crystal; space group; functional; result
La-Rh-Pd-In compound LaRhPdIn₂; #129; r2SCAN; "interband contribution to ε2 at 3 eV 8.8; interband contribution to ε2 at 5 eV 5.3"
HfZrB₃ (hafnium zirconium boride); #63; r2SCAN; "interband contribution to ε2 at 0.5 eV 21; interband contribution to ε2 at 0.75 eV 25; interband contribution to ε2 at 1 eV 28; interband contribution to ε2 at 1.25 eV 23; interband contribution to ε2 at 1.5 eV 19; interband contribution to ε2 at 2 eV 17"
TmNi4As2; P42/mnm; r2SCAN; "interband contribution to ε2 at 3 eV 9.8; interband contribution to ε2 at 5 eV 8.4"
Y-Rh-Ga compound Y₂Rh₃Ga; #166; r2SCAN; "interband contribution to ε2 at 3 eV 12; interband contribution to ε2 at 5 eV 6.8"
Ru-Fe-Sn compound Ru₂FeSn; #225; r2SCAN; "interband contribution to ε2 at 3 eV 15; interband contribution to ε2 at 5 eV 6.5"
CaNiSi; P213; r2SCAN; "interband contribution to ε2 at 3 eV 7.5; interband contribution to ε2 at 5 eV 6.2"
Mg-Pd-Ag compound Mg₄Pd₂Ag₃; #164; r2SCAN; "interband contribution to ε2 at 3 eV 8.0; interband contribution to ε2 at 5 eV 3.4"
Ca-Y-Ni-In compound CaYNi₂In₄; #38; r2SCAN; "interband contribution to ε2 at 3 eV 15; interband contribution to ε2 at 5 eV 7.2"
SrPd₇Bi₂P₂ (strontium palladium bismuth phosphide); #12; r2SCAN; "interband contribution to ε2 at 3 eV 11; interband contribution to ε2 at 5 eV 6.1"
Y5Au4Zn; P4/mmm; r2SCAN; "interband contribution to ε2 at 3 eV 7.4; interband contribution to ε2 at 5 eV 6.4"
Sr-Ga compound Sr₅Ga₄; #12; r2SCAN; "interband contribution to ε2 at 0.5 eV 42; interband contribution to ε2 at 0.75 eV 24; interband contribution to ε2 at 1 eV 22; interband contribution to ε2 at 1.25 eV 17; interband contribution to ε2 at 1.5 eV 19; interband contribution to ε2 at 2 eV 14"
Lu₇Pd₂Te₂ (lutetium palladium telluride); #44; r2SCAN; "interband contribution to ε2 at 3 eV 7.4; interband contribution to ε2 at 5 eV 8.5"
Zr-Ti-Ga compound ZrTi₂Ga₅; #139; r2SCAN; "interband contribution to ε2 at 0.5 eV 35; interband contribution to ε2 at 0.75 eV 27; interband contribution to ε2 at 1 eV 21; interband contribution to ε2 at 1.25 eV 25; interband contribution to ε2 at 1.5 eV 25; interband contribution to ε2 at 2 eV 26"
Th₆As₂P₃S; #12; r²SCAN+rVV10; "interband contribution to ε2 at 3 eV 5.0; interband contribution to ε2 at 5 eV 11"
ordered Hf₁.₅Zr₀.₅N; #12; r2SCAN; "interband contribution to ε2 at 0.5 eV 18; interband contribution to ε2 at 0.75 eV 19; interband contribution to ε2 at 1 eV 21; interband contribution to ε2 at 1.25 eV 20; interband contribution to ε2 at 1.5 eV 13; interband contribution to ε2 at 2 eV 15"
Cs₃AuPo; #176; r²SCAN+rVV10; "interband contribution to ε2 at 0.5 eV 1.1; interband contribution to ε2 at 0.75 eV 0.11; interband contribution to ε2 at 1 eV 0.60; interband contribution to ε2 at 1.25 eV 0.42; interband contribution to ε2 at 1.5 eV 0.31; interband contribution to ε2 at 2 eV 0.65"